Simulation summary

Y2Cr2CSi2 (C2/m) / r2SCAN / calculated bandgap: 0.00 eV
orthorhombic MnPt$_{3}$Cu(001) slab (Cmcm, no. 63), 5.8 Å thick film / HSE12s (remark: not the ground state) / calculated bandgap: 0.00 eV
Sr3BeN2O (P4/mmm), (110) surface, 10.6 Å film / HSE06 / calculated bandgap: 1.74 eV
hexagonal Ba$_{2}$Mg$_{6}$Sn$_{3}$ (P$\bar{6}$2m, no. 189) / HISS / calculated bandgap: 0.00 eV
Sr2OTe (Cmcm), (110) surface, 12.2 Å film / HISS+SOC / calculated bandgap: 2.59 eV
MnNiSn (F-43m), (110) surface, 10.2 Å film / PBEsol / calculated bandgap: 0.00 eV
tetragonal SiO$_{2}$ (silicon(IV) oxide) (I4$_{1}$/amd, no. 141) / HSE06 / calculated bandgap: 8.20 eV [observed: SiO2 (quartz, P3121): band gap 9.0 eV (approximate)]
monoclinic Pd$_{5}$Au(100) slab (C2/m, no. 12), 6.8 Å thick film / PBEsol / calculated bandgap: 0.00 eV
monoclinic CoRuP$_{2}$(001) slab (P2$_{1}$/m, no. 11), 5.8 Å thick film / r2SCAN+rVV10 / calculated bandgap: 0.00 eV
orthorhombic K$_{2}$PdF$_{3}$Br (Amm2, no. 38) / GAM / calculated bandgap: 1.02 eV
tetragonal In$_{2}$BP$_{3}$(100) slab (I$\bar{4}$m2, no. 119), 3.7 Å thick film / sX-LDA / calculated bandgap: 0.85 eV
CoIrCu4In6 (C2/m) / HSE06 / calculated bandgap: 0.00 eV
monoclinic CaTi$_{2}$WO$_{8}$(100) slab (C2/m, no. 12), 7.0 Å thick film / HSE06 / calculated bandgap: 4.32 eV
rhombohedral Ga$_{3}$AlAs$_{3}$Sb(11$\bar{2}$0) slab (R3m, no. 160), 8.2 Å thick film / r2SCAN / calculated bandgap: 1.18 eV
Pd$_{2}$ZnIn$_{2}$, (100)-cut slab, roughly 10 angstroms thick, using the ordered phase's crystallographic axes / HSE06 / calculated bandgap: 0.00 eV
tetragonal FeCoPt(110) slab (I4mm, no. 107), 7.6 Å thick film / HSEsol / calculated bandgap: 0.00 eV